DFT results

Formula & Space group & System & Functional & Remark & Weak-field ordinary Hall coefficient at 295 K with the magnetic field along the a axis [×10⁻¹⁰ m³/C] & Ordinary Hall coefficient R$_{0}$ in the low-field limit (T = 295 K, H ∥ c, negative for electrons) [×10⁻¹⁰ m³/C] & Orientation-averaged normal Hall coefficient at 295 K (low field, negative for n-type conduction) [×10⁻¹⁰ m³/C] \\
\hline
lanthanum molybdenum sulfide (LaMo$_{6}$S$_{8}$) & R$\bar{3}$ & structure optimized with r2SCAN & PBEsol + Boltzmann transport with a constant mean free path & the same calculation in r2SCAN missed its lab check; so anisotropic that a polycrystal's value can lie far from the mean & 7.52 & 30.3 & 15.1 \\